Formula	Space group	Functional	K_0 [GPa]
KBC	P-6m2, No. 187	PBEsol	126